DFT results

Formula & System & Theory & Remark & Elastic stiffness C$_{44}$ [GPa] & Elastic stiffness C$_{55}$ [GPa] & Elastic stiffness C$_{66}$ [GPa] \\
\hline
polar orthorhombic (Pca21) HfO2 with Ca on 6.25% of the cation sites and Ta on 12.5% of the cation sites & stress-free, one quasi-random Hf26Ta4Ca2O64 cell, single domain, axis 1 the long one and 3 along the polarization as counted from fluorite & hybrid DFT (HSE06) & not checked against measurements & 90 & 76 & 120 \\